Calculations on polar orthorhombic ZrO2 with r2SCAN+rVV10 yield a formation energy per atom of -3.80 eV atom⁻¹. In experiments on ZrO2 (baddeleyite, P21/c), the formation enthalpy is -258.2 kcal/mol.

With r2SCAN, we obtain for ordered Sn0.5Si1.5GeC in Cm a formation energy per atom of 0.43 eV atom⁻¹.

Calculations on InSb-I with r2SCAN (remark: doubtful: it includes the strain energy of another functional's geometry) yield a formation energy per atom of -0.24 eV atom⁻¹. In the lab, it shows a formation enthalpy of -30.5 kJ/mol (298.15 K).

With r2SCAN, we obtain for Fe2CoPt2Mn2Ni in C2/m (remark: doubtful: it includes the strain energy of another functional's geometry) a formation energy per atom of -0.17 eV atom⁻¹.

Calculations on ordered InP0.4As0.6 in R3m with rVV10 (remark: doubtful: it includes the strain energy of another functional's geometry) yield a formation energy per atom of -0.19 eV atom⁻¹.

Calculations on ZrTaC2 in P4/mmm with PBE yield a formation energy per atom of -0.80 eV atom⁻¹.

Calculations on VCoNiSi3 in R3m with PBE (remark: doubtful: it includes the strain energy of another functional's geometry) yield a formation energy per atom of -0.42 eV atom⁻¹.

Calculations on ordered Ta0.25Nb0.75SSe in P3m1 with optB88-vdW (remark: doubtful: it includes the strain energy of another functional's geometry) yield a formation energy per atom of -1.03 eV atom⁻¹.

Calculations on HfSiC2 in P3m1 with PBEsol yield a formation energy per atom of -0.09 eV atom⁻¹.

Calculations on HfSeTe in P3m1 with MS2 (remark: doubtful: it includes the strain energy of another functional's geometry) yield a formation energy per atom of -1.10 eV atom⁻¹.

With r2SCAN, we obtain for CuPt-type GaAs0.5Sb0.5 (remark: doubtful: it includes the strain energy of another functional's geometry) a formation energy per atom of -0.30 eV atom⁻¹.

With r2SCAN+SOC, we obtain for SnGe4CSi14 in P1 (remark: doubtful: it includes the strain energy of another functional's geometry) a formation energy per atom of 0.10 eV atom⁻¹.